Computed values

According to transition-state theory on ωB97M-V//r2SCAN+rVV10, the reaction MoOCl3* + H2 → MoHOCl2* + HCl on a-SiO₂ (4.1 OH/nm²) bearing O-MoOCl₃* from O-H* + MoOCl₄ → O-MoOCl₃* + HCl (1.45 nm² cell, gas at 10 Pa) (remark: not checked against measurements; one patch of a glass that a learned potential made; the slab has a lower form) has a log10 of the net rate per site in s⁻¹, ignoring competing reactions (150 °C) of -12.3, a log10 of the net rate per site in s⁻¹, ignoring competing reactions (250 °C) of -9.5, a log10 of the net rate per site in s⁻¹, ignoring competing reactions (350 °C) of -7.5 and a log10 of the net rate per site in s⁻¹, ignoring competing reactions (450 °C) of -6.1.